DFT results

1. LiPaAt6 (C2): r2SCAN+rVV10 average Bader volume per Li atom 4.3 Å³, average Bader volume per Pa atom 22.1 Å³, average Bader volume per At atom 53.0 Å³